First-principles data

- 19 nm Si with [P] = 6×10²⁰ cm⁻³ on a background of [B] = 1×10¹⁸ cm⁻³ (anneal: 1250 °C, 0.0032 s): r²SCAN solubility by mass action in a pair-diffusion simulation active surface dopant concentration Ns 33.1 10¹⁹ cm⁻³
- annealed Ge (top layer: 30 nm, Ga 1×10²⁰/cm³, substrate: P 1×10¹⁷/cm³, anneal: 750 °C, 0.2 s): VASP (LDA) active surface dopant concentration Ns 9.99 10¹⁹ cm⁻³